Simulation summary

Within harmonic transition-state theory on RPBE//rev-vdW-DF2, cyclo[C(C(C)(CH$_{3}$))CCC(CH)CHCH]* + O* → cyclo[C(C(C)(CH$_{3}$))CCC(C)CHCH]* + OH* on Ru(0001) is found to have a log10 of the forward rate constant in s⁻¹ (200 °C, per site at unit coverages) of -3.1, a log10 of the forward rate constant in s⁻¹ (300 °C, per site at unit coverages) of -0.2, a log10 of the forward rate constant in s⁻¹ (400 °C, per site at unit coverages) of 1.9 and a log10 of the backward rate constant in s⁻¹ (300 °C, per site at unit coverages) of 4.5. Within transition-state theory on optB88-vdW//r2SCAN+rVV10, the reaction O-H* + Ru(chd)(CO)3 → O-Ru(CO)3(chd·H)* (Ru(chd)(CO)3 = tricarbonyl(1,3-cyclohexadiene)ruthenium) at a full inhibitor layer of acetic acid (bound by AcOH + OH* → C2H3O2* + H2O; 0.7 per nm²) on methyl-terminated amorphous SiO$_{2}$ with residual OH (2.8 Si-CH$_{3}$ and 1.4 OH per nm²), a model of SiOCH (1.45 nm² periodic slab, gas held at 10 Pa) (remark: not checked against measurements; a higher saddle may lie on the way; an unconfirmed saddle; one patch of a glass that a learned potential made; the slab may have a lower form; with estimated vibrations) is found to have a log10 of the rate constant of the reaction from the adsorbed state in s⁻¹ (250 °C) of -15.2. The recoil ejection of NH2 from the surface of Si(100)-(2×1), with one NH2 and one H on each dimer, and every NH2 on the same side of the row (NH$_{2}$ recoiling as a unit along the outward normal, bound to the surface by 1 N–Si bond, its N initially 0.61 Å below the uppermost atom, 1.18 nm² supercell at 0 K) was studied in PBEsol on r2SCAN geometries (remark: the same calculation in r2SCAN missed its lab check on differences between elements' cohesive energies), where its frozen-atom removal energy (to take neutral NH2 far away with every atom frozen) equals 4.24 eV. a free-standing (001) film of 8 cation layers cut from monoclinic (P21/c) Hf0.5Zr0.5O2 (Hf and Zr in alternate planes, in-plane lattice relaxed, with areas as cut, bare) was studied in r2SCAN+rVV10 (remark: this method missed its lab check), where its change from the bulk in the spacing between cation layers 7 and 8 (counted from the face with the higher vacuum level) equals 0.8 %. The reaction Al-O + NH3 → Al-NH2 + H-O of one molecule with one Al-O bond in a-HfAl$_{2}$O$_{5}$ (at a representative 1.79 Å Al–O bond, with the attacked Al coordinated by 4 O, and the leaving O by 1 Al and 2 Hf at 120° and 128° to that bond) was studied in PBE0-D3(BJ) on r2SCAN+rVV10 geometries (remark: a learned potential made the glass), where its theoretical gap of the cell at Γ (before the molecule comes) equals 6.43 eV and its theoretical gap of the cell at Γ (with the molecule beside it, before it reacts) equals 6.38 eV. Within r²SCAN, a Ga atom (neighbours O at 1.84, 1.88 and 1.89 Å; H at 1.64 Å; nearest metal Zn at 3.08 Å; 1.64 Å from the defect) at an O vacancy holding one H (charge +1; as H on metal; the missing O was bonded to 1 In, 1 Ga and 1 Zn; nearest metals Ga at 1.8 Å, Zn at 2.0 Å, In at 2.5 Å, Zn at 3.3 Å and In at 3.8 Å) in amorphous indium gallium zinc oxide with an atomic ratio of In:Ga:Zn = 5:1:6 (remark: not checked against measurements; a learned potential made the glass; without the cell's charged background, about 0.2 eV higher per unit of positive charge; with the core hole its sign may differ) is found to have an initial-state Ga 1s binding-energy shift (relative to its element's mean in the defect-free film) of 0.66 eV and an initial-state Ga 1s binding-energy shift (relative to the same atom without the defect) of 0.55 eV. Within HSE06-D3//r2SCAN+rVV10, the ZnCl$_{2}$ + clean bixbyite In$_{2}$O$_{3}$(111) system (intact molecule, surface coverage 0.56 nm^-2) (remark: not checked against measurements) is found to have an adsorption energy (negative if bound) of -2.38 eV. Within ωB97M-V//ωB97X-D3(BJ), the gas-phase dissociation RuMeF2⁺ → RuF2⁺ + CH3 (remark: not checked against measurements; a ground state's spin is unsure) is found to have a dissociation energy at 0 K of 2.51 eV.